{"compound": "CuInGa4Se8", "space_group": "P-42m", "system": "(103) surface, ending in half a plane of CuIn over 2 Se", "method": "r2SCAN+rVV10", "work function [eV]": 5.19}
{"compound": "Sn2AuPtBa(001) slab", "space_group": "P4/nmm", "system": "top layer Pt, then 2 Sn", "method": "r2SCAN meta-GGA", "work function [eV]": 4.85}